DFT results

## LaFe2Si2 in I4/mmm
TM results
volume per atom: 15.8 Å^3/atom

## InAl2NP2 in P3m1
r²SCAN results
orientationally averaged effective hole mass (harmonic average): 0.304 m0